Calculated properties

Te4O9 in R-3, Pd substituting for Te (6-fold site), 1 in 8; r2SCAN+rVV10; cell spin magnetic moment: 1.999 Bohr magnetons; highest spin magnetic moment among all atomic sites: 0.262 Bohr magnetons